{"formula": "A15 V3Sn", "sg": "Pm-3n", "case": "Ge replacing Sn (Ge_Sn), 1/8 substitution", "xc": "PBEsol", "substitution energy [eV]": -1.1}
{"formula": "Sn5Ge3Si4", "sg": "Pm", "case": "In substituting for Sn (site 5 of 5), 1 in 10", "xc": "r2SCAN", "substitution energy [eV]": 0.0}
{"formula": "Ta6VRu", "sg": "I4/mmm", "case": "W replacing vanadium (W_V), 1/4 substitution", "xc": "r2SCAN+rVV10", "substitution energy [eV]": -0.2}
{"formula": "NpSn3", "sg": "P4/mmm", "case": "Ca replacing Np (Ca_Np), 1/8 substitution", "xc": "r2SCAN", "remark": "doubtful: it includes the strain energy of another functional's geometry", "substitution energy [eV]": 0.2}
{"formula": "C15 TiCo2", "sg": "Fd-3m", "case": "Hf replacing Ti (Hf_Ti), 1/8 substitution", "xc": "PET-OMAD-S (machine-learned potential)", "substitution energy [eV]": -0.1}
{"formula": "Hf2GaC", "sg": "R3m", "case": "Si replacing Ga (Si_Ga), 1/7 substitution", "xc": "PBEsol", "remark": "doubtful", "substitution energy [eV]": -0.1}
{"formula": "BiInSb2Te6", "sg": "Cm", "case": "I replacing Te (I_Te) (site 3 of 6), 1/18 substitution", "xc": "r2SCAN+D3(BJ)", "substitution energy [eV]": 0.0}
{"formula": "V2Te", "sg": "P4/nmm", "case": "Br substituting for Te, 1 in 8", "xc": "r2SCAN+D3(BJ)", "substitution energy [eV]": -0.1}